First-principles data

With r2SCAN+U+V (U and V by linear response), we obtain for NiMnS2 in #186 (element: Ni) a maximum local magnetic moment (r2SCAN+U+V) of 4.45 μ_B.

With r2SCAN+U+V (U and V by linear response), we obtain for BaCaTc2O6 in #26 (element: Tc) a maximum local magnetic moment (r2SCAN+U+V) of 1.66 μ_B.

Calculations on FeWCl6 in Cc (element: W) with r2SCAN+U+V (U and V by linear response) yield a maximum local magnetic moment (r2SCAN+U+V) of 4.09 μ_B.

Calculations on CoMnSi2N4 in P2221 (element: Mn) with r2SCAN+U+V (U and V by linear response) yield a maximum local magnetic moment (r2SCAN+U+V) of 4.04 μ_B.

Calculations on K3FeBrF5 in P4/m (element: Fe) with r2SCAN+U+V (U and V by linear response) yield a maximum local magnetic moment (r2SCAN+U+V) of 3.94 μ_B.

Calculations on Rb2TlFeF6 in Fm-3m (element: Fe) with r2SCAN+U+V (U and V by linear response) yield a maximum local magnetic moment (r2SCAN+U+V) of 4.07 μ_B.

Calculations on CdCl2-type nickel(II) chloride (element: Ni) with r2SCAN+U+V (U and V by linear response) yield a maximum local magnetic moment (r2SCAN+U+V) of 1.74 μ_B.

With r2SCAN+U+V (U and V by linear response), we obtain for tetragonal perovskite potassium chromium trifluoride (element: Cr) a maximum local magnetic moment (r2SCAN+U+V) of 3.14 μ_B.

Calculations on CsNiWCl6 in #51 (element: W) with r2SCAN+U+V (U and V by linear response) yield a maximum local magnetic moment (r2SCAN+U+V) of 1.82 μ_B.

Calculations on MgCoF6 in R-3 (element: Co) with r2SCAN+U+V (U and V by linear response) yield a maximum local magnetic moment (r2SCAN+U+V) of 0.97 μ_B.

Calculations on ferrous carbonate in #15 with r2SCAN+U+V (U and V by linear response) yield a maximum local magnetic moment (r2SCAN+U+V) of 3.54 μ_B.

Calculations on manganese trifluoride in #15 (element: Mn) with r2SCAN+U+V (U and V by linear response) yield a maximum local magnetic moment (r2SCAN+U+V) of 3.34 μ_B.

Calculations on K3Cr4F12 in #148 (element: Cr) with r2SCAN+U+V (U and V by linear response) yield a maximum local magnetic moment (r2SCAN+U+V) of 3.17 μ_B.

Calculations on MnCrVSe3 in #9 (element: Cr) with r2SCAN+U+V (U and V by linear response) yield a maximum local magnetic moment (r2SCAN+U+V) of 4.54 μ_B.

Calculations on Li2MnN2 in #82 (element: Mn) with r2SCAN+U+V (U and V by linear response) yield a maximum local magnetic moment (r2SCAN+U+V) of 3.32 μ_B.

Calculations on AgFeCl3 in #9 (element: Fe) with r2SCAN+U+V (U and V by linear response) yield a maximum local magnetic moment (r2SCAN+U+V) of 3.63 μ_B.

Calculations on KNiFeF6 in #47 (element: Fe) with r2SCAN+U+V (U and V by linear response) yield a maximum local magnetic moment (r2SCAN+U+V) of 4.07 μ_B.

Calculations on CsCuF3 in #140 (element: Cu) with r2SCAN+U+V (U and V by linear response) yield a maximum local magnetic moment (r2SCAN+U+V) of 0.79 μ_B.

With r2SCAN+U+V (U and V by linear response), we obtain for Cu2MnTe2 in #12 (element: Mn) a maximum local magnetic moment (r2SCAN+U+V) of 4.51 μ_B.

Calculations on FeCr3S6 in #2 (element: Fe) with r2SCAN+U+V (U and V by linear response) yield a maximum local magnetic moment (r2SCAN+U+V) of 3.78 μ_B.

Calculations on manganese(II) sulfide in #194 (element: Mn) with r2SCAN+U+V (U and V by linear response) yield a maximum local magnetic moment (r2SCAN+U+V) of 4.47 μ_B.

Calculations on FeS2O6F2 in #2 (element: Fe) with r2SCAN+U+V (U and V by linear response) yield a maximum local magnetic moment (r2SCAN+U+V) of 3.54 μ_B.

Calculations on Fe2OsAs6 in #58 (element: Fe) with r2SCAN+U+V (U and V by linear response) yield a maximum local magnetic moment (r2SCAN+U+V) of 0.00 μ_B.

Calculations on Cs3Fe2Cl9 in #164 (element: Fe) with r2SCAN+U+V (U and V by linear response) yield a maximum local magnetic moment (r2SCAN+U+V) of 4.04 μ_B.

With r2SCAN+U+V (U and V by linear response), we obtain for CoIBr in #24 (element: Co) a maximum local magnetic moment (r2SCAN+U+V) of 2.68 μ_B.

Calculations on spinel cobalt(II) orthosilicate (element: Co) with r2SCAN+U+V (U and V by linear response) yield a maximum local magnetic moment (r2SCAN+U+V) of 2.65 μ_B.

Calculations on Mn2FeCl6 in #58 (element: Mn) with r2SCAN+U+V (U and V by linear response) yield a maximum local magnetic moment (r2SCAN+U+V) of 4.55 μ_B.

Calculations on MgFe3B8O16 in #5 (element: Fe) with r2SCAN+U+V (U and V by linear response) yield a maximum local magnetic moment (r2SCAN+U+V) of 3.51 μ_B.

Calculations on Cs2MnF5 in #123 (element: Mn) with r2SCAN+U+V (U and V by linear response) yield a maximum local magnetic moment (r2SCAN+U+V) of 3.29 μ_B.

With r2SCAN+U+V (U and V by linear response), we obtain for Ga2CrS2Cl2 in #8 (element: Cr) a maximum local magnetic moment (r2SCAN+U+V) of 3.52 μ_B.

With r2SCAN+U+V (U and V by linear response), we obtain for LiFePO4 in Cmcm (element: Fe) a maximum local magnetic moment (r2SCAN+U+V) of 3.49 μ_B.

With r2SCAN+U+V (U and V by linear response), we obtain for Rb3Fe2Br2Cl7 in #12 (element: Fe) a maximum local magnetic moment (r2SCAN+U+V) of 4.01 μ_B.